DFT results

We ran HSE on Hf on Al's site next to Si on Al's site in θ-Al2O3 (space group C2/m) (charge -1, spin 1/2, on the Al site with 4 O at a mean 1.77 Å and the Al site with 6 O at a mean 1.93 Å, about Cs symmetry, nucleus: Al with 6 O at 1.82 to 2.03 Å, 4.59 Å from the atom with the most spin) (remark: the isotropic part lacks core polarization) and found that its isotropic component of the aluminum-27 hyperfine interaction is 42.1 MHz and its ²⁷Al anisotropic hyperfine constant b (A∥ = a + 2b) is 1.93 MHz.
We ran DD-PBE0 on HSE06 geometries on the Y–Ti complex (Y_Al–Ti_Al) in wurtzite AlN (space group No. 186) (charge 0, spin 1/2, about Cs symmetry, nucleus: Al with 4 N at 1.87 to 1.91 Å, 2.95 Å from the atom with the most spin, mean of 2 alike) (remark: the isotropic part lacks core polarization) and found that its isotropic component of the aluminum-27 hyperfine interaction is 2.83 MHz and its ²⁷Al anisotropic hyperfine constant b (A∥ = a + 2b) is 0.59 MHz.